formula; system; functional; remark; transition-state energy referenced to the vapour-phase reactant [eV]
reaction Rh(acac)(cod)* → Rh(acac)* + cod* on Rh(111) precovered with 15.9 Zn per nm²; 1.57 nm² cell, acac: acetylacetonate, cod: 1,5-cyclooctadiene; RPBE//rev-vdW-DF2; only an estimate, as no saddle converged; 2.69
conversion of adsorbed CH3OH to adsorbed CH2OH plus adsorbed hydrogen on Ir(111) covered beforehand by 1.9 hfac per nm²; 1.61 nm² cell, hfac: hexafluoroacetylacetonate; RPBE//rev-vdW-DF2; any barrier to entering the layer is left out; 1.24
the reaction (CH3)3CNH2* → CH3C(CH2)(CH3)NH2* + H* on Ru(0001) precovered with 1.3 dmbd per nm²; 1.59 nm² cell, dmbd: 2,3-dimethylbutadiene; RPBE//rev-vdW-DF2; any barrier to entering the layer is left out; 0.81
reaction Ru(Me-amd)2(CO)2* → Ru(Me-amd)(CO)2* + Me-amd* on Al-terminated RuAl(100) precovered with 1.9 Me-amd per nm²; 1.61 nm² cell, Me-amd: N,N'-dimethylacetamidinate; rev-vdW-DF2; "this method missed its lab check on clean surfaces' barriers; any barrier to entering the layer is left out; DFT didn't follow the whole path"; -1.27